Computed values

We ran r²SCAN on AsGaTe₂ (R3̄m) and found that its cell volume per atom is 26.1 Å^3/atom.
When GaY₃Zn₂ (P4/mmm) is calculated with SevenNet-0 (machine-learned potential), the cell volume per atom is 23.0 Å^3/atom.